{"compound": "ordered Cd0.25Zn0.75S", "space_group": "P-43m", "system": "Zn-site Cr, at the allowed chemical potentials that minimize its formation energy", "method": "r²SCAN with HSE06 band edges", "remark": "further charges may be stable", "E_form at the VBM (q = +2) [eV]": -0.48, "E_form at the VBM (q = +1) [eV]": -0.29, "E_form at the VBM (q = 0) [eV]": 0.86, "E_form at the VBM (q = -1) [eV]": 3.44}